Calculated properties

Calculations on the O interstitial (Oᵢ) in cubic titanium monocarbide (Fm3̄m) (O kicks out one C and occupies its site, O₂ partial pressure of 1 bar, neglecting compound formation) with RPBE on rescaled r²SCAN geometries (remark: not checked against measurements; beyond the dilute limit, so only a formal value) yield a log₁₀ ceq (dissolved O atoms per host atom, T = 100 °C) of 6.0, a log₁₀ ceq (dissolved O atoms per host atom, T = 400 °C) of 1.5 and a log₁₀ ceq (dissolved O atoms per host atom, T = 800 °C) of -0.5.